When IrTeBr (No. 164) is calculated with r2SCAN, the volume is 27 Å³/atom.
When the strontium tin sulfide SrSnS₂ (No. 92) is calculated with r²SCAN+rVV10, the net moment is 0.0 μB/atom.
We ran r²SCAN linear response on the sodium cobalt sulfide Na₂CoS₂ (No. 115) and found that its magnon bandwidth by linear response is 58 meV, its Curie-Weiss temperature by linear response is -317 K, its magnon speed by linear response is 24.7 km/s and its mean-field Néel temperature by linear response is 310 K.
When Sc2MnCo4Al (R-3m) is calculated with r2SCAN, the energy of formation is -0.3 eV/atom.
When α-SmB₃O₆ is calculated with PBE0 (remark: 4f levels left out), the calculated band gap is 8.2 eV.
When FeAg₂Ba₂O₂Se₂ (No. 139) is calculated with PBEsol, the volume is 19 Å³/atom.
We ran r²SCAN+rVV10 on the thallium lanthanum oxide TlLaO₂ (No. 164) and found that its energy of formation is -2.6 eV/atom.
We ran r²SCAN+U on K2FeP2O7 (P-421m) (remark: the magnetic order is undecided) and found that its largest atomic moment is 3.38 μB, its magnetisation is 0.00 T and its lead of parallel spins over the best other order is -3 meV per magnetic atom.